Simulation summary

Formula & Symmetry & System & Theory & Remark & Result \\
\hline
Pb2Cs3Br7 & I4/mmm & - & r²SCAN+rVV10 & - & volume 42.2 Å³/atom \\
HgCs2Te & Fm-3m & - & r²SCAN+rVV10 & - & density 5.68 g/cm³; energy above competing phases 12 meV/atom; cohesive energy 2.14 eV/atom \\
ordered Mn3Ge0.5Si0.5 & C2/m & - & DFT-r2SCAN & the magnetic order is undecided & magnetic moment 0.00 μB/atom \\
Nd2Ge2O7 & Fd-3m & - & DFT-r2SCAN & - & volume 11.9 Å³/atom \\
PrIn2Sn & P4/mmm & (001) surface & DFT-r2SCAN & - & surface energy 0.75 J/m2 \\
Sr4In2N & I41/amd & (101) surface & DFT-r2SCAN & - & surface energy 0.60 J/m2 \\
Ti15SiO32 & P1 & - & a learned potential, on slabs that it relaxed and DFT didn't & - & mean surface energy of the equilibrium shape, from slabs that a learned potential relaxed and DFT didn't 1.30 J/m²; share of the equilibrium shape on its main form of face, from slabs that a learned potential relaxed and DFT didn't 16 %; flatness of the equilibrium shape, from slabs that a learned potential relaxed and DFT didn't 1.15; elongation of the equilibrium shape, from slabs that a learned potential relaxed and DFT didn't 1.12; sphericity of the equilibrium shape, from slabs that a learned potential relaxed and DFT didn't 0.928 \\
Sn3In3Zr10 & P-62m & - & r²SCAN+rVV10, quasi-harmonic to first order & - & mean linear thermal expansion at 300 K by r2SCAN 8.2 10⁻⁶/K; mean linear thermal expansion from 300 to 1000 K by r2SCAN 8.6 10⁻⁶/K; mean Grüneisen parameter at 300 K by r2SCAN 1.51; thermal pressure coefficient at 300 K by r2SCAN 2.68 MPa/K \\
Cd11Hg12BO24 & C2/m & (11-1) slab & DFT-r2SCAN & - & surface energy 0.15 J/m2 \\
MgC20N2F28 & P-1 & - & r²SCAN+rVV10 & - & computed band gap 4.00 eV \\
IrHf6N4 & Cmcm & - & DFT-r2SCAN & - & density 14.47 g/cm³; energy above competing phases 33 meV/atom; cohesive energy 7.47 eV/atom; states at Fermi level 0.33 per eV per atom \\
TaNb4C5 & R-3m & - & DFT-r2SCAN & - & density 9.08 g/cm³; energy above competing phases 14 meV/atom; cohesive energy 7.82 eV/atom; states at Fermi level 0.34 per eV per atom \\